First-principles data

optB88-vdW//rev-vdW-DF2 run on PF3 on the mixed aluminum/ruthenium-terminated RuAl (110) surface (remark: the same calculation in rev-vdW-DF2 missed its lab check) finished: adsorbate binding energy (negative = attractive) = -2.02 eV, formation energy referenced to gas-phase HF, PH3 and H2 = -3.56 eV
HSE06-D3(BJ)//r2SCAN+rVV10 with a CCSD(T) cluster correction run on α-cristobalite SiO2(101) with 4.9 single silanols per nm², etch step (*NH)SiF2(CH3) + HCl(g) → *NH2 + SiClF2(CH3)(g) (HCl breaking the last Si-N back bond), 1.63 nm² cell (remark: not checked against measurements) finished: pre-reaction adsorption energy (negative = favorable) = -0.27 eV, ΔE (separated reactants → separated products) = 0.11 eV, reaction energy before product desorption (relative to isolated reactants) = -0.38 eV, E_des of the gaseous product = 0.49 eV
r2SCAN run on AlAs (aluminum arsenide) [F-43m], Si substituting for As at the Al core of a 90° Shockley partial, Burgers vector 1/6⟨112⟩, line along ⟨110⟩, glide plane (111), core structure: glide set, with the double-period reconstruction, one defect per 16.1 Å of line (remark: not checked against measurements; includes the potential of a charged line, which depends on the cell) finished: charge transition level ε(+1/-1) at the dislocation core, relative to the bulk VBM = 1.20 eV
r2SCAN run on F_O defect in a-In-Ga-Zn-O with a cation ratio of In:Ga:Zn = 2:3:1, at an O site originally bonded to Ga at 1.87 Å, In at 2.12 Å, In at 2.14 Å (remark: a learned potential made the glass; not checked against measurements; one site in one model) finished: Fermi level, counted upwards from the conduction band minimum, at which the ion takes two electrons and parts into a neutral O vacancy and a distant ion (charge +1) = 0.47 eV
r2SCAN+rVV10 on r2SCAN geometries run on single interstitial Rh atom in a-GeSe2, charge +1, Fermi level at mid-gap, mean over cells' lowest sites (remark: not checked against measurements; a learned potential made the glass; the guest binds to a flaw of the glass in some cells) finished: solution energy with bulk rhodium as the reference state = -0.69 eV, solution energy relative to a free rhodium atom = -6.47 eV
r2SCAN+rVV10 run on (2×1)-reconstructed Si(001) slab with the remaining surface sites capped by Cl atoms, reaction P(SiH3)3(g) → P(SiH3)2* + SiH3* (dissociative adsorption) at the two atoms of one dimer (bare Si and bare Si), 2.36 nm² cell (remark: its k-points omit Γ, so the gap may be too wide) finished: E_HOMO − E_vac of the slab before the reaction step = -6.06 eV, E_LUMO − E_vac of the slab before reaction = -4.90 eV
harmonic transition-state theory on r2SCAN+rVV10//rev-vdW-DF2 run on CH2CH(CH)O* dissociation into CH2CHO* and CH* on Pt(111) (remark: the same calculation in rev-vdW-DF2 missed its lab check on barriers) finished: log10 of the rate constant of the forward reaction in s⁻¹ at 200 °C = 8.3, log10 of the rate constant of the forward reaction in s⁻¹ at 300 °C = 9.3, log10 of the rate constant of the forward reaction in s⁻¹ at 400 °C = 9.9, 300 °C reverse rate constant per site at unit coverages, log10(k/s⁻¹) = -4.1
rev-vdW-DF2//r2SCAN+rVV10 run on AsH3/β-Si3N4(0001) adsorption system, bare surface, coverage 0.67 per nm², reacted: split into AsH (on N and Si), H (on Si) and H (on N), 2 As-H bonds opened (remark: not checked against measurements; the surface is metastable, as it has a lower form; other products may be lower) finished: adsorption energy with surface reaction, referenced to the gas-phase molecule (exothermic negative) = -3.45 eV
HISS run on Al on In's site with added F near the interface of amorphous HfO2 on amorphous In2O3, 3.0 Å into the amorphous In2O3 from interface 1 (remark: one site in one model; not checked against measurements) finished: passivation energy with respect to molecular F2 for E_F at midgap of amorphous In2O3 (exothermic < 0) = -2.14 eV, defect passivation energy using HF precursor, 1/2 H2 released, mid-gap Fermi level of amorphous In2O3 (negative = energy released) = 0.90 eV
ωB97X-D3(BJ) run on encounter complex for gas-phase conversion of HfH2I2 and AlH3 into HfH3I and AlH2I by ligand exchange, singlet finished: MBO(H–Al) for the additional bond between reactants 1 and 2 = 0.53, Hirshfeld group charge Q of the atoms originating from the first reactant = -0.13 e
r2SCAN+rVV10 run on AlN(0001), with three F for every four top Al atoms, surface Al atom (bonded to 3 N; 2.1 Å below the adsorbate-free surface's top heavy atom) beside intact adsorbed pyridine, coverage 1.00 per nm² (remark: the slab has an unscreened polarization field; a bond of the surface opens) finished: shortest Al-N bond distance = 1.82 angstrom, maximum Al–N bond length = 1.83 angstrom
r2SCAN+rVV10 run on SnO2 in non-crystalline form, one H2O molecule, at one cell's lowest site, centred 2.3 Å from the nearest atom of the undisturbed glass, closest contact H to O 1.38 Å, at rest (remark: a learned potential made the glass; for the intact gas, which may also react with the glass) finished: 7th highest harmonic vibrational wavenumber of the guest in the rigid glass = 430 1/cm, 8th highest harmonic vibrational wavenumber of the guest in the rigid glass = 370 1/cm, 9th highest harmonic vibrational wavenumber of the guest in the rigid glass = 300 1/cm
DD-RSH-CAM run on zinc-blende boron nitride, interstitial platinum atom (remark: the guest may have taken a host atom's site) finished: Pt–B nearest-neighbour bond length for charge +1 = 1.89 angstrom, Pt–B nearest-neighbour bond length for charge 0 = 1.86 angstrom, Pt–N nearest-neighbour bond length for charge -1 = 1.90 angstrom
DLPNO-CCSD(T)/CBS//B3LYP-D4 plus ωB97M-V/SMD solvation run on the aqueous cleavage of the Si-B bond of SiH2(OH)-BH3⁻ (a cluster model of boron-doped silicon) by F⁻ with NH4⁺, 3 further explicit waters, etchant at 1 mol/L, its parts already together, direct path with no adduct (remark: this method missed its lab check; the change with temperature is unreliable) finished: common logarithm of the transition-state theory (TST) rate per bond per second with 1 molar pre-associated etchant at 80 °C = -7.5
r2SCAN run on α-Ga2O3 (R-3c) with Si on 1.56% of the Ga sites (6.5×10²⁰ cm⁻³), periodic array of neutral dopants, at the undoped r2SCAN lattice, site symmetry 3 (remark: not checked against measurements) finished: mean NN distance d_NN of Si = 1.829 angstrom, shortest bond length around Si = 1.767 angstrom, maximum Si–ligand bond length = 1.891 angstrom, displacement Δr of Si relative to the host lattice site = 0.12 angstrom, mean nearest-neighbour distance at the substitution site in the pristine host = 1.999 angstrom
HSE06 run on m-zirconium oxide, substitutional lanthanum impurity at the zirconium site adjacent to a substitutional titanium impurity at the zirconium site, charge -2, spin 1/2, about C1 symmetry, nucleus: Zr with 7 O at 2.05 to 2.32 Å, 3.55 Å from the atom with the most spin (remark: hardly checked against measurements for such a metal; the isotropic part is numerically unsure by about 3 MHz; the isotropic part lacks core polarization) finished: ⁹¹Zr Fermi contact term A_iso = -4.11 MHz
PBE0-D3(BJ)/SMD//B3LYP-D4 run on the aqueous cleavage of the Ge-O bond of GeF3-OSi(OH)3 (a cluster model of a silicate of Ge) by F⁻, 3 further explicit waters, etchant at 1 mol/L, associative path (remark: this method missed its lab check) finished: TS4 Gibbs energy ΔG referenced to the separate reactants at 25 °C (Ge–O bond rupture) = -46.6 kJ/mol, G(product complex) − G(separated reactants) at 25 °C = -74.6 kJ/mol
r2SCAN run on amorphous phase of In-Ga-Zn-O with 2:1:1 cation stoichiometry, In atom (bonded to 7 O at 2.13 to 2.62 Å), defect-free, quenched sample 8 (remark: such values missed their lab check, which had only other elements; a learned potential made the glass) finished: nuclear quadrupole interaction constant C_Q(¹¹⁵In) = -166 MHz, EFG asymmetry parameter η = 0.64
ωB97X-D3(BJ) run on TS of the protolysis TaHI4(g) + H2(g) → TaH2I3(g) + HI(g), singlet path finished: length of the breaking Ta–I bond = 3.05 angstrom, Mayer bond order of the breaking Ta–I bond = 0.45, breaking H–H bond length = 1.58 angstrom, Mayer bond order (MBO) of the H–H bond being broken = 0.04, interatomic distance R(Ta-H) of the incipient bond = 1.77 angstrom, Mayer bond index for the forming Ta-H bond = 0.87
r2SCAN+rVV10 on rescaled rev-vdW-DF2 geometries run on Rh_Cu in Cu(110) (site depth 1.2 Å) (remark: the same calculation in rev-vdW-DF2 missed its lab check on pure metals) finished: substitution energy E_sub (Rh on the Cu site, elemental solid reference states) = 0.01 eV, E_seg (vs. equivalent site 3.7 Å deep, negative when this site is preferred) = 0.07 eV
r2SCAN+rVV10 run on amorphous GeS2, reaction Ge-S + HBr → Ge-Br + H-S of one molecule with one Ge-S bond, at one 2.35 Å bond picked for a low transition state, with the attacked Ge bonded to 2 S, and the leaving S to 2 Ge at an angle of 83° to the bond (remark: barely checked against measurements; a learned potential made the glass; probably about 0.2 eV too low, to judge by coupled cluster on molecules; next to no barrier is left with zero-point energy) finished: activation energy relative to the molecule's lowest-energy state next to the bond = 0.03 eV
HSE06 (partly with r2SCAN force constants) + T-matrix and Boltzmann transport run on zinc-blende GeSi [F-43m], substitutional cobalt impurity at the silicon site, ordered model, neutral, 1 unpaired electron (remark: the same calculation in r2SCAN missed its lab check; leaves out scattering by the defect's spin or reorientation; rough, as it's largely extrapolated to long waves; rough, as its electronic state depends on the k-points; the real, disordered material conducts heat much less well) finished: κ_ph (T = 300 K, n_def = 1 × 10²¹ cm⁻³) = 9.55 W m-1 K-1
r2SCAN+rVV10 run on amorphous GeSe, reaction Ge-Ge + H2S → Ge-SH + H-Ge of one molecule with one Ge-Ge bond, at one 2.72 Å bond picked as typical, with the attacked Ge bonded to 2 Se and 1 Ge, and the leaving Ge to 2 Se and 2 Ge at angles of 114°, 115° and 127° to the bond, in the product (remark: a learned potential made the glass; other bonds change too) finished: Bader charge on Ge at the site of attack = 0.77 e, Bader charge on the leaving Ge atom = 0.78 e, partial charge (Bader) on the molecule's S = -0.54 e, Bader effective charge of the H atom that undergoes transfer = -0.33 e
PBEsol on r2SCAN geometries run on single interstitial Zr atom in a-Ni55W45, relaxed from the largest voids, mean over sites (remark: the same calculation in r2SCAN missed its lab check; a learned potential made the glass; other atoms move most in some hops; single hops understate the barrier to diffusion) finished: migration barrier of the lowest-energy single hop, relative to its starting site = 2.81 eV